Simulation summary

LaRhSi$_{2}$ in Cmcm by PBEsol -> formation energy -0.99 eV/atom
Pd2Au3In2 in C2/m by PBEsol -> formation energy -0.33 eV/atom
Rb$_{2}$LiMnH$_{6}$ in P-3m1 by HSE06 -> formation energy -0.22 eV/atom
Mg3Y2Sc in P4/mmm by OFR2 (remark: doubtful: it includes the strain energy of another functional's geometry) -> formation energy -0.09 eV/atom
Sr4InAu3N4 in I4mm by rMS-RPBEl (remark: doubtful: it includes the strain energy of another functional's geometry) -> formation energy -0.13 eV/atom
NiCu$_{3}$Al$_{2}$ in P3m1 by HSE06 -> formation energy -0.02 eV/atom
ZrTaSi in P-62m by PET-OMAD-S (machine-learned potential) -> formation energy -0.72 eV/atom
ZrV$_{2}$Ru$_{3}$ in P4/mmm by HSE06 (remark: doubtful: it includes the strain energy of another functional's geometry) -> formation energy -0.51 eV/atom